compound; symmetry; system; functional; remark; result
gaseous 2,2,6,6-tetramethyl-3,5-heptanedione (enol) (Hthd); -; "O atom (bonded to C; accepting an H bond from O), free molecule"; r2SCAN ΔSCF on r2SCAN+rVV10 geometries; -; "O 1s photoelectron peak position on a vacuum-referenced binding-energy scale calibrated with one experimental line 536.96 eV; XPS chemical shift of O 1s vs. O bonded to 2 H in H2O(g) -2.94 eV; O 1s CLS in the initial-state approximation, relative to O bonded to 2 H in an isolated H2O molecule -0.41 eV; screening term in ΔEB(O 1s) relative to O bound to 2 H in H2O(g) -2.53 eV"
IrTiGe; Pnma; structure optimized with r2SCAN, axes chosen so that c > a > b; HSE06 + Boltzmann transport with a constant mean free path; the same calculation in r2SCAN missed its lab check; "apparent carrier density 1/(e·abs(⟨RH⟩)) at 295 K 17.9 ×10²² cm⁻³; μH(295 K) per nm of mean free path 0.205 cm²/Vs"